First-principles data

With DFT-PBEsol, we obtain for GaAl3As4 (P-3m1) (-1.2% biaxial strain in the (11-20) plane) an atomic volume of 18.2 Å^3/atom.